Simulation summary

Compound & Symmetry & Theory & Result \\
\hline
C15b Ni$_4$MgNd & - & r2SCAN & closest Ni–Ni contact distance 2.45 Å; Mg–Ni nearest-neighbor distance 2.91 Å; Nd–Ni nearest-neighbor distance 2.92 Å \\
Cu$_2$AcPbF$_8$ & I$\bar{4}$, no. 82 & r²SCAN+U & average Bader volume per Pb atom 20.0 Å3; average Bader volume per Cu atom 13.3 Å3; average Bader volume per Ac atom 20.6 Å3; average Bader volume per F atom 15.0 Å3 \\